{"compound": "MgS (magnesium sulfide)", "space_group": "No. 160", "method": "HSE06+D3", "calculated E_gap [eV]": 4.7}
{"compound": "Rb2CdO2 (rubidium cadmium oxide)", "space_group": "No. 14", "method": "r2SCAN meta-GGA", "net magnetization [μ_B/atom]": 0.0}